r²SCAN gives the (100) surface of Be3ZnO4 (I-42m) (4.0 Å film) (remark: doubtful: the cells may differ in a second way, such as a distortion that only some of them made, so their differences needn't come from the stated change) a CBM depth below vacuum of 5.58 eV.